Crystal  Symmetry  Method  Result
C10H16O5  No. 1  r2SCAN+rVV10  electron effective mass along a direction 16° from [11−1] 0.84 m_e; electron effective mass along a direction 6° from [011] 1.1 m_e; electron effective mass along a direction 21° from [1−10] 3.6 m_e
Na2SrWF8  No. 47  r2SCAN+U shifted to the HSE06 gap  direct absorption edge (α = 1 μm⁻¹) 4.67 eV; calculated onset energy in excess of the band gap E_g 1.59 eV; direct absorption edge (α = 10 μm⁻¹) 6.62 eV; 589 nm absorption coefficient due to k-conserving transitions 0.00 per μm; ideal PCE at 0.5 μm absorber thickness (direct transitions only) 0.0 %
Nb2Fe2BiSb  No. 6  DFT (r2SCAN)  volume 17.9 Å³ per atom
Sr2Pd2Ge  No. 15  DFT (r2SCAN)  Fermi-level DOS projected onto Sr 4d orbitals (per eV per Sr atom) 0.46; Fermi-level DOS projected onto Pd 4d orbitals (per eV per Pd atom) 0.29; Fermi-level DOS projected onto Ge 4s orbitals (per eV per Ge atom) 0.035; Fermi-level DOS projected onto Ge 4p orbitals (per eV per Ge atom) 0.92
Sr3Sc2HfAs6  No. 12  r2SCAN+rVV10  ε′(633 nm) 3.9; absorptive part ε_2 of the complex permittivity for 633 nm light 9.0
TlCdVCl6  No. 15  r2SCAN+U+rVV10  energy separation to the next valence band of the same spin 0.00 eV
CuSO3  No. 12  r2SCAN+rVV10  in-plane electron effective mass 5.8 m_e; electron DOS effective mass 9.5 m_e; effective density of states at the conduction band edge at room temperature 7.3e+20 per cm³; gap to the next-higher conduction band in the same spin channel 0.01 eV; hole mass 2.8 m_e; in-plane hole effective mass 2.0 m_e
CsGaVF6  No. 149  r2SCAN+U  d_NN(Ga–F) 1.90 Å; d_NN(V–F) 2.09 Å; d_NN(Cs–F) 2.98 Å
ScPdSn  No. 189  DFT (r2SCAN)  bulk modulus B_0 114 GPa
La2Fe3B5  No. 5  DFT (r2SCAN)  E_form -0.28 eV per atom
Cs2TeS3  No. 14  r2SCAN+rVV10  average net Bader charge per Cs atom 0.82 e; average net Bader charge per Te atom 1.12 e; average net Bader charge per S atom -0.92 e
Sc3RuZn8  No. 160  DFT (r2SCAN)  nearest-neighbour spacing d(Zn–Zn) 2.49 Å; d_NN(Sc–Ru) 2.74 Å; d_NN(Sc–Zn) 2.86 Å
Au5Sn  No. 2  DFT (r2SCAN)  lightness in the CIE L*a*b* color space 89; CIELAB a* (+ red, − green) -1; b* 12; chroma C* 12
RbLiBe2Cl6  R-3  r2SCAN+rVV10  CBM effective mass 0.48 m_e
Sc3PdGe3  No. 12  DFT (r2SCAN)  volume 18.4 Å³ per atom
Sc2FePt3Si4  No. 115  DFT (r2SCAN)  absolute local spin moment on Fe including SOC 2.21 μ_B
Sc4Pt3Cu  No. 166  DFT (r2SCAN)  average atomic basin volume of scandium from Bader analysis 10.3 Å^3; average atomic basin volume of platinum from Bader analysis 26.6 Å^3; average atomic basin volume of copper from Bader analysis 18.8 Å^3
Ca2Rh5SnSi2  P4/mbm  DFT (r2SCAN)  average atomic basin volume of calcium from Bader analysis 12.1 Å^3; average atomic basin volume of rhodium from Bader analysis 20.0 Å^3; average atomic basin volume of tin from Bader analysis 19.2 Å^3; average atomic basin volume of silicon from Bader analysis 10.8 Å^3
Fe3Ir  No. 59  DFT (r2SCAN)  shear modulus 71.6 GPa; elastic modulus (E) 190 GPa; Poisson coefficient 0.33; mass per unit volume 11.9 g cm⁻³; bulk modulus (K) 186 GPa; universal anisotropy index A^U 2.1
K2ThF6  No. 71  DFT (r2SCAN)  average atomic basin volume of potassium from Bader analysis 18.9 Å^3; average atomic basin volume of thorium from Bader analysis 17.4 Å^3; average atomic basin volume of fluorine from Bader analysis 16.1 Å^3
Rb3LaPu2Se6  No. 12  r2SCAN+rVV10  E_hull 0.0 meV/atom; cohesive energy (E_coh) 4.44 eV per atom; mass per unit volume 5.80 g cm⁻³; formation energy per atom including spin-orbit coupling -1.896 eV per atom
Y3Zn3Ga2  No. 63  DFT (r2SCAN)  DOS at E_F 0.41 per eV per atom
LaPd2SnAs  P4/nmm  DFT (r2SCAN)  Fermi-level DOS projected onto La 5d orbitals (per eV per La atom) 0.73; Fermi-level DOS projected onto La 4f orbitals (per eV per La atom) 0.091; Fermi-level DOS projected onto Pd 4d orbitals (per eV per Pd atom) 0.34; Fermi-level DOS projected onto Sn 5s orbitals (per eV per Sn atom) 0.043; Fermi-level DOS projected onto Sn 5p orbitals (per eV per Sn atom) 0.62; Fermi-level DOS projected onto As 4s orbitals (per eV per As atom) 0.072
V4Cr3Pt  No. 123  DFT (r2SCAN)  E_form -0.19 eV per atom